crystal & system & method & remark & defect segregation energy with respect to bulk IrAl (negative = bound) [eV] \\
\hline
diffusion of the pair of substitutional Ag and a vacancy on Al sites along the Σ3 (112)[1-10] symmetric tilt grain boundary in CsCl-type IrAl & - & RPBE & not checked against measurements & -0.31 \\
diffusion of the interstitial O along the coincidence interface of IrAl(110) with Ta-terminated WC-type TaN(0001) & matched at 9:16 surface cells, rotated by 5.9°, TaN strained by -0.4% and -4.2% & DFT-PBEsol & the same calculation in r2SCAN missed its lab check; an idealized interface & -3.33 \\